Computed values

triclinic Cd$_3$Mg$_3$Se$_4$Te$_2$ (P1), neutral Cd vacancy defect (site 2 of 3), 24-atom cell, from the pure elements / DFT (PBEsol) (remark: doubtful) / formation energy 3.4 eV
AuInTe2 (Pbcn), neutral In vacancy, 32-atom cell, from the pure elements / MACE-MPA-0+D3(BJ) (machine-learned potential) / formation energy 2.3 eV
PbSnO3 (C2/c), neutral Sn vacancy (site 1 of 2), 40-atom cell, from the pure elements / GAM (remark: doubtful: it includes the strain energy of another functional's geometry) / formation energy 5.3 eV
tetragonal Al$_5$ZrSc$_2$ (I4/mmm), neutral Zr interstitial, 32-atom cell, from the pure elements / DFT (r2SCAN) / formation energy 2.3 eV
orthorhombic AlInZnZr (Pmmm), neutral In vacancy defect, 32-atom cell, from the pure elements / PET-OMat-S (machine-learned potential) / formation energy 1.2 eV
tetragonal Rh$_4$IrSr$_2$Sb$_3$ (P-4m2), neutral antisite Ir on the Sb sublattice (4-fold site), 30-atom cell, from the pure elements / hybrid DFT (HSE06) (remark: doubtful: it includes the strain energy of another functional's geometry) / formation energy 2.8 eV
monoclinic SnSiGe$_2$ (Cm), neutral antisite Sn on the Si sublattice (site 2 of 4), 32-atom cell, from the pure elements / hybrid DFT (HSE06) / formation energy 0.1 eV
rhombohedral AlSc$_2$YN$_4$ (R-3m), neutral N vacancy defect (next to 3 Sc and 3 Y), 32-atom cell, from the pure elements / hybrid DFT (HSE06) (remark: doubtful: it includes the strain energy of another functional's geometry) / formation energy 4.0 eV
monoclinic Mn$_2$Cl$_2$BrI (Cm), neutral Cl vacancy defect (site 2 of 2), 24-atom cell, from the pure elements / rVV10 / formation energy 3.4 eV
monoclinic FeB$_2$O$_4$ (C2/c), neutral O vacancy defect (3-fold site), 28-atom cell, from the pure elements / hybrid DFT (HSE06) (remark: not the ground state) / formation energy 6.7 eV
rhombohedral Y$_8$PSe$_4$S$_3$ (R-3m), neutral Y vacancy defect (next to 3 S and 3 Se), 32-atom cell, from the pure elements / DFT (PBEsol) / formation energy 1.6 eV
tetragonal Pt$_2$RhSc (P4/mmm), neutral antisite Pt on the Sc sublattice, 32-atom cell, from the pure elements / r2SCAN+SOC / formation energy 3.9 eV
hexagonal Rh$_3$V (P6$_3$/mmc), neutral N in an interstitial position, 24-atom cell, V-rich / hybrid DFT (HSE06) (remark: doubtful: it includes the strain energy of another functional's geometry) / formation energy 0.9 eV
Zr2Fe3Ge (P63/mmc), neutral Zr vacancy, 36-atom cell, from the pure elements / r2SCAN+rVV10 (remark: doubtful: it includes the strain energy of another functional's geometry) / formation energy 3.2 eV
cubic AuMoTi$_2$ (Fm-3m), neutral antisite Au on the Ti sublattice, 32-atom cell, from the pure elements / DFT (r2SCAN) / formation energy 1.1 eV
monoclinic W$_3$TaS$_3$Se$_5$ (Cm), neutral Se vacancy defect (site 1 of 5), 24-atom cell, from the pure elements / optB88-vdW (remark: doubtful: it includes the strain energy of another functional's geometry) / formation energy 3.1 eV